Calculated properties

WZr2TiN4 [Pmm2]; r²SCAN; computed E_gap 0.0 eV
AlB6N4P3 [R3m], +1.5% biaxial strain in the (0001) plane; MACE-MPA-0 (machine-learned potential) (remark: without LO-TO splitting); highest-frequency Γ mode without LO–TO splitting 1062 cm⁻¹
CdSiF6 [R-3]; HSE06 (remark: without LO-TO splitting); highest-frequency Γ mode without LO–TO splitting 708 cm⁻¹
Ge7C [Amm2], +0.8% biaxial strain in the (001) plane; HSE12; computed E_gap 0.0 eV